We ran SCAN on TiTaSi2 (Pmmm) and found that its density of states within about 0.2 eV of the Fermi level is 0.477 states/eV per atom and its mean Fermi velocity is 5.828 10⁵ m/s.